Simulation summary

amorphous W64B20N16 with one W atom replaced by Ti, average over sites by RPBE on r2SCAN geometries (remark: not checked against measurements; a learned potential made the glass; some hops end in hardly any well; sites were chosen for an easy hop of the host's atom) => barrier to hop into a neighbouring W vacancy 0.38 eV, activation energy of the vacancy hop relative to W's own (barrier difference less binding) -0.71 eV